First-principles data

amorphous SiO₂ with an OH coverage of 4.1 nm⁻², etch step (*O)2SiF2 + HF(g) + HF(g) → (*O)SiF3 + *OH + HF(g) (HF breaking the Si-O back bond, with a second HF as the proton's relay), site with one Si atom initially bonded to two F (1.58, 1.58 Å) and two O (1.59, 1.61 Å), 1.45 nm² surface cell; HSE06-D3(BJ)//r2SCAN+rVV10 (remark: not checked against measurements; one patch of a glass that a learned potential made; one site of one small amorphous model; the reference surface relaxed to a lower form; the surface is metastable, as it has a lower form); total binding energy of the two co-adsorbed molecules before reaction (negative if bound): -1.05 eV; energy of reaction between the separated reactants and the separated products: -0.24 eV; ΔE (separated reactants → separated products, best site): -0.49 eV; ΔE from separated reactants to adsorbed products, prior to desorption: -0.91 eV